Calculated properties

[ωB97X-D3(BJ)] reaction intermediate of WO(CH3)Cl3 + Al(CH3)3 → WO(CH3)2Cl2 + Al(CH3)2Cl (ligand exchange, gas phase), S = 0, new bonds formed and old bonds not yet broken: Al–Cl separation for the bond created by the reaction = 2.26 Å, Mayer bond order (MBO) of the Al–Cl bond created during the reaction = 0.61
[ωB97X-D3(BJ)] the reactant complex of the gas-phase ligand exchange Ti(CH3)2CpCl + Al(CH3)3 → Ti(CH3)3Cp + Al(CH3)2Cl, singlet: Al–Cl separation for the bond created by the reaction = 2.53 Å, Mayer bond order (MBO) of the Al–Cl bond created during the reaction = 0.32